At the LAK + Landauer transport level, Cu substituting for Al at the Σ5 (210)[001] symmetric tilt grain boundary in CsCl-type RuAl (2.51 solute atoms per nm²) (remark: the same calculation in r2SCAN missed its lab check on pure metals' clean boundaries; may not be converged) shows a change in specific resistance relative to the clean grain boundary of -0.070 fΩ m², a specific resistance (resistance × area) of 1.87 fΩ m², a mean electron reflectivity of 71.4 % and a specific Landauer conductance (per unit area) of 0.3809 ×10¹⁵ S/m². At the r2SCAN level, diffusion of interstitial Ti in zircon-type HfO4Si (path: the lowest for long-range travel along one line, charge +4) (remark: depends on the cell's size; not checked against measurements) shows an E_m of 1.12 eV. According to harmonic transition-state theory on rev-vdW-DF2, N2O(a) → N2(a) + O(a) on Ru(0001) precovered with 0.6 p-cymene/nm² (1.59 nm² cell, cymene: p-cymene) (remark: this method missed its lab check on clean surfaces' barriers) has a log10(k_1/s⁻¹), forward step, T = 200 °C of 11.4, a log10(k_1/s⁻¹), forward step, T = 300 °C of 11.6, a log10(k_1/s⁻¹), forward step, T = 400 °C of 11.7 and a common logarithm of the rate constant of the back reaction in s⁻¹ per site, at 300 °C and unit coverages of -13.8. According to HSE06, a vacancy–Hf defect pair (VAl–HfAl) in AlN (charge +1, spin 3/2, about Cs symmetry, nucleus: N with 3 Al at 1.87 to 1.89 Å, with the most spin, mean of 2 alike) (remark: the ground state is unsure) has a ¹⁴N HFC principal value A_ii (lowest in magnitude) of -3.03 MHz, a ¹⁴N HFC principal value A_ii (second largest in magnitude) of -3.08 MHz, a principal ¹⁴N hyperfine coupling constant of largest magnitude of 34.5 MHz and a core-polarization contribution to the ¹⁴N isotropic hyperfine coupling constant of -12.4 MHz. At the HSE06 on r2SCAN+rVV10 geometries level, antipolar o-Hf0.5Zr0.5O2 (Pbca) with 6.25% Sr cation substitution compensated by 3.12% vacancies on the O sublattice (Hf15Zr15Sr2O62 SQS supercell, one configuration, matched to the polar phase's (001) plane at -2% biaxial strain, own lowest-energy orientation) (remark: not checked against measurements) shows a calculated band gap (counting any defect levels) of 5.5 eV. At the r2SCAN+rVV10 level, the reaction SiH2(g) + Cl* → SiH2Cl* (insertion in a surface bond) at a surface Ge atom on Cl-covered Ge(001)-2×1 (2.56 nm² cell) (remark: other bonds change too) shows a transition-state interatomic distance of the Si–Ge bond made in the reaction of 2.23 Å, a transition-state interatomic distance of the Si–Cl bond made in the reaction of 2.48 Å, a transition-state interatomic distance of the Ge–Cl bond broken in the reaction of 2.49 Å and a lower bound on the imaginary frequency of the transition state of 229 1/cm. According to HSE06 ΔSCF on r2SCAN+rVV10 geometries, a C atom (in C2H5; bonded to 2 H and C, and to O of the surface) of reacted ZnEt2 (split into C2H5Zn (on Cu and O) and C2H5O (with O from the slab, with no bond to the surface)) on bare, unpassivated (111) Cu2O (areal coverage of 0.81 per square nanometer) (remark: its lab check passed, but had no case like this; another termination may be more stable; the surface is metastable, as it has a lower form; includes a rearrangement of the slab; other products may be lower; less sure, as electrons probably drifted into a level that the hole pulls down) has a binding energy E_b of the carbon 1s level with respect to the vacuum level of the surface without adsorbates (calibrated to one measured line) of 291.40 eV. At the r2SCAN+rVV10 level, the band of the bend of CH bonded to two C (the 9th highest in wavenumber of 9 such; one mode per cell) at the reacting site after the step N-H* + SiPh(OMe)3 → N-SiPh(OMe)2* + MeOH on β-Si3N4(0001) with NH2 and NH coverages of 6.0 and 6.0 nm⁻² (1.5 nm² surface cell) (remark: not checked against measurements; the product may have lower forms) shows an absolute IR intensity A per cell (E-field perpendicular to the surface) of 24 km/mol.